{"formula": "PaNiGa", "sg": "F-43m", "xc": "HSE06", "calculated least direct gap [eV]": 0.54}
{"formula": "CsLiPt", "sg": "P4/nmm", "xc": "PBE", "calculated least direct gap [eV]": 1.00}
{"formula": "CsVCl3", "sg": "P63/mmc", "xc": "HSE06", "calculated least direct gap [eV]": 4.43}
{"formula": "LuHfNS2", "sg": "P21/c", "xc": "HSE06", "calculated least direct gap [eV]": 3.24, "density [g/cm³]": 8.10, "energy above competing phases [meV/atom]": 100}